r2SCAN+rVV10 gives KHC2O4 in P21/c a field gradient Vzz (K) of 1.58 ×10²¹ V/m², a field gradient's asymmetry (K) of 0.84, a quadrupole coupling size (K) of 2.30 MHz, a highest NQR line (K) of 1.28 MHz, a field gradient Vzz (H) of 1.41 ×10²¹ V/m² and a field gradient's asymmetry (H) of 0.21. r2SCAN gives LiLa2ScS5 in Cmc21, #36 a quadrupole coupling size (Sc) of 16.8 MHz and a highest NQR line (Sc) of 3.52 MHz. r2SCAN+rVV10 predicts that patronite VS4 in C2/c has a largest spin moment within a sphere of 0.96 μB and a best other order less best altermagnet of -53 meV per magnetic atom. r2SCAN+rVV10 gives C16H17NO4SZn in P21, #4 an electron density of states mass of 11 m_e, an effective density of conduction states at 300 K of 8.7e+20 per cm³, a distance to the next conduction band of 0.00 eV, a hole mass of 18 m_e, a hole density of states mass of 9.3 m_e and an effective density of valence states at 300 K of 7.1e+20 per cm³.